DFT results

Task: estimate the r2SCAN + spin-orbit coupling result for Tl4USe5 in I4/m, tetragonal.
Answer: magnitude of the valence-band spin splitting 0.00 meV, valence-band spin-splitting coefficient α 0.00 eV Å, spin splitting of the conduction band 0.00 meV and coefficient α of the linear-in-k spin splitting in the conduction band 0.00 eV Å

Q: What does r2SCAN+rVV10 shifted to the HSE06 gap give for CaCdBr$_4$ in C2/m?
A: The index of refraction for 589 nm light polarized perpendicular to the bc-plane is 1.91, the refractive index at 589 nm for light polarized along c is 1.94 and the index of refraction for b-polarized light (589 nm) is 1.94.